Simulation summary

formula  space group  method  result
triclinic Ni2Mn3V(PO4)6  No. 1  r2SCAN+U  nearest neighbours (P–O) 1.49 Å; nearest neighbours (Mn–O) 1.85 Å; nearest neighbours (V–O) 1.85 Å; nearest neighbours (Ni–O) 2.02 Å
Fr2AgAmBr6  Fm-3m  r2SCAN+rVV10  nearest neighbours (Ag–Br) 2.81 Å; nearest neighbours (Am–Br) 2.84 Å; nearest neighbours (Fr–Br) 3.99 Å
monoclinic Na5B2P3O13  No. 4  r²SCAN  nearest neighbours (B–O) 1.42 Å; nearest neighbours (P–O) 1.50 Å; nearest neighbours (Na–O) 2.20 Å
KBa2AcS4  P2/m  r2SCAN+rVV10  nearest neighbours (Ac–S) 3.00 Å; nearest neighbours (Ba–S) 3.12 Å; nearest neighbours (K–S) 3.13 Å
triclinic C18H16O4  No. 2  r2SCAN+rVV10  nearest neighbours (C–H) 1.08 Å; nearest neighbours (C–O) 1.21 Å; nearest neighbours (C–C) 1.38 Å
monoclinic BaCuBSe3  No. 12  r2SCAN+rVV10  nearest neighbours (B–Se) 1.93 Å; nearest neighbours (Cu–Se) 2.28 Å; nearest neighbours (Ba–Se) 3.29 Å
orthorhombic In3PS3  No. 31  r2SCAN+rVV10  nearest neighbours (In–S) 2.40 Å; nearest neighbours (In–P) 2.51 Å
monoclinic MgSc2TaN4  No. 10  r²SCAN  nearest neighbours (Ta–N) 2.12 Å; nearest neighbours (Mg–N) 2.20 Å; nearest neighbours (Sc–N) 2.20 Å